{"formula": "Ba2As", "sg": "No. 225", "xc": "HSE06", "DOS near E_F (about ±0.2 eV) [states/eV per atom]": 0.455, "mean carrier speed at the Fermi energy [10⁵ m/s]": 5.406}
{"formula": "Ca5Pd", "sg": "No. 189", "xc": "HSE06", "DOS near E_F (about ±0.2 eV) [states/eV per atom]": 0.609}
{"formula": "PtIn2", "sg": "No. 225", "xc": "HSE06", "DOS near E_F (about ±0.2 eV) [states/eV per atom]": 0.330, "mean carrier speed at the Fermi energy [10⁵ m/s]": 13.23}
{"formula": "A15 Nb3In", "case": "+0.5% biaxial strain in the (110) plane", "xc": "LDA", "DOS near E_F (about ±0.2 eV) [states/eV per atom]": 1.512, "mean in-plane stress σ_∥ (positive = tensile) [GPa]": 0.162}
{"formula": "Ga2Al2P3Bi", "sg": "No. 156", "xc": "PBEsol", "DOS near E_F (about ±0.2 eV) [states/eV per atom]": 0.158, "Voigt–Reuss–Hill shear modulus [GPa]": 27.53, "isotropic Young's modulus in the Voigt–Reuss–Hill (VRH) scheme [GPa]": 72.95, "second-order elastic constant C11 [GPa]": 104.4, "second-order elastic constant C12 [GPa]": 55.86, "second-order elastic constant C13 [GPa]": 43.88}
{"formula": "VTaCSe2", "sg": "P3m1", "case": "+0.75% biaxial strain in the (11-20) plane", "xc": "HSE06+D3(BJ)", "DOS near E_F (about ±0.2 eV) [states/eV per atom]": 0.158, "strain energy E_s [meV atom⁻¹]": 1.162, "mean in-plane stress σ_∥ (positive = tensile) [GPa]": 1.605}
{"formula": "SnNiSb", "sg": "No. 216", "xc": "PBEsol", "DOS near E_F (about ±0.2 eV) [states/eV per atom]": 0.625, "mean carrier speed at the Fermi energy [10⁵ m/s]": 6.632, "second-order elastic constant C11 [GPa]": 152.1, "second-order elastic constant C12 [GPa]": 65.34, "second-order elastic constant C44 [GPa]": -6.49, "orientationally averaged unscreened plasma frequency [eV]": 6.263}
{"formula": "Hf4AuN2S", "sg": "No. 187", "xc": "BEEF-vdW", "DOS near E_F (about ±0.2 eV) [states/eV per atom]": 0.409}
{"formula": "Zr2AgIn", "sg": "No. 47", "xc": "GAM", "DOS near E_F (about ±0.2 eV) [states/eV per atom]": 1.088, "mean carrier speed at the Fermi energy [10⁵ m/s]": 3.373, "orientationally averaged unscreened plasma frequency [eV]": 4.461, "orientation-averaged ρλ product [10⁻¹⁶ Ω m²]": 10.41}
{"formula": "Cu3PSe4", "sg": "No. 215", "xc": "r²SCAN", "DOS near E_F (about ±0.2 eV) [states/eV per atom]": 0.313}
{"formula": "HfTa2CN2", "sg": "No. 71", "xc": "r²SCAN+SOC", "DOS near E_F (about ±0.2 eV) [states/eV per atom]": 0.279}
{"formula": "In4NP3", "sg": "No. 160", "case": "+2% biaxial strain in the (0001) plane", "xc": "HSEsol", "remark": "doubtful: the average over energy may be far from the value at the Fermi level itself, and can even change the other way", "DOS near E_F (about ±0.2 eV) [states/eV per atom]": 0.029}
{"formula": "FeCo4", "sg": "I4/m", "xc": "HSE06", "DOS near E_F (about ±0.2 eV) [states/eV per atom]": 0.306, "spin polarisation near the Fermi level [%]": -29.54, "largest atomic spin magnetic moment [Bohr magnetons]": 3.420}
{"formula": "HfTiMnAu", "sg": "No. 99", "case": "on the lattice of HfTiMnNi", "xc": "WC", "DOS near E_F (about ±0.2 eV) [states/eV per atom]": 0.748, "mean carrier speed at the Fermi energy [10⁵ m/s]": 3.603}
{"formula": "NbMo4Pt2Al", "sg": "No. 115", "xc": "r²SCAN+SOC", "DOS near E_F (about ±0.2 eV) [states/eV per atom]": 0.764}
{"formula": "CuAl2-type FeGe2", "xc": "PBEsol+SOC", "DOS near E_F (about ±0.2 eV) [states/eV per atom]": 0.500, "largest atomic spin magnetic moment [Bohr magnetons]": 1.333, "largest single-atom μ_orb (magnitude) [Bohr magnetons]": 0.023, "measured": "ordered moment = 1 μB (for Fe, 4.2 K, approximate)"}